Crystal	Symmetry	Case	Method	Remark	Result
(1 0 0)-oriented GeSn4Te5 surface	I4, #79	9.8 Å slab	HSE06	-	surface energy per unit area 0.2 J/m^2
Mn3Fe4	I4/mmm	(101) surface, 8.2 Å film	r2SCAN	doubtful: the cells may differ in a second way, such as a distortion that only some of them made, so their differences needn't come from the stated change	largest single-site spin moment (m_max) 4.079 Bohr magnetons